Ca4Al2As2Se3 (space group R-3m)
functional: hybrid DFT (HSE06)
calculated band gap: 1.4 eV

monoclinic Mo2TiO7F2 (space group No. 15)
functional: HSE06+D3
calculated band gap: 3.0 eV